First-principles data

Cs2MgSn3O8 (R-3m) | r²SCAN | modulus of rigidity (G): 31 GPa | Young modulus: 81 GPa